Computed values

| Formula | Symmetry | System | Method | Total energy referenced to form 1 of the Cmce (formerly Cmca) structure [meV/atom] |
|---|---|---|---|---|
| SnO | Cmce | started as Cmc21 | r2SCAN+D3(BJ) | 0.000 |